First-principles data

Formula; Symmetry; System; Theory; Remark; Substitution energy [eV]
fluorite-type PtSn2; Fm-3m; Ru substituting for Sn, 1 in 16; optB88-vdW; doubtful; 1.73
monoclinic Sb4Te3; C2/m, no. 12; substitutional manganese on the antimony site (site 4 of 4), sublattice concentration 1/24; MS-B86bl; doubtful: it includes the strain energy of another functional's geometry; -0.41
monoclinic YCu6Ga6; C2/m, no. 12; substitutional mercury on the gallium site (site 3 of 3), sublattice concentration 1/12; r2SCAN meta-GGA; -; 0.86
trigonal ordered Cd0.25Zn0.75S0.5Te0.5; P3m1, no. 156; substitutional arsenic on the tellurium site (site 1 of 2), sublattice concentration 1/8; GGA-PBEsol; -; 0.85
orthorhombic Fe2CoAl; Pmmm, no. 47; substitutional zinc on the aluminum site, sublattice concentration 1/8; r2SCAN meta-GGA; doubtful: it includes the strain energy of another functional's geometry; 1.05
Ruddlesden–Popper Sr3Ti2O7; I4/mmm, no. 139; substitutional sulfur on the oxygen site (site 1 of 3), sublattice concentration 1/28; HSE06 hybrid DFT; -; 4.06
Cd4AsSe2I; I-42m; Sb substituting for Se, 1 in 8; PBEsol+D3(BJ); doubtful: it includes the strain energy of another functional's geometry; 1.98
hexagonal CrMo2CN2; P-6m2, no. 187; substitutional selenium on the nitrogen site, sublattice concentration 1/8; r2SCAN meta-GGA; doubtful: the cells may be in different spin or electronic states, so their differences needn't come from the stated change; 1.98
monoclinic Na2In2GeSe6; Cc, no. 9; substitutional antimony on the germanium site, sublattice concentration 1/4; r2SCAN meta-GGA; doubtful: it includes the strain energy of another functional's geometry; 1.50
cubic HfRhCuZn; F-43m, no. 216; substitutional niobium on the hafnium site, sublattice concentration 1/8; PET-MAD-S 1.6 (machine-learned potential); -; 0.75
triclinic Ga3Al2BAs6; P1, no. 1; substitutional cadmium on the aluminum site (site 1 of 2), sublattice concentration 1/4; GGA-PBEsol; -; 1.38
tetragonal YRuGa5; P4/mmm, no. 123; substitutional iron on the ruthenium site, sublattice concentration 1/4; MACE-MPA-0 (machine-learned potential); -; 0.78